DFT results

compound, space group, functional, remark, result
Y3Fe2Cd, "P4/mmm, #123", hybrid DFT (HSE06), doubtful, heat of formation -0.12 eV atom⁻¹
Sc2TaRu3Si3, "Amm2, #38", mBEEF, -, volume 14.9 Å^3/atom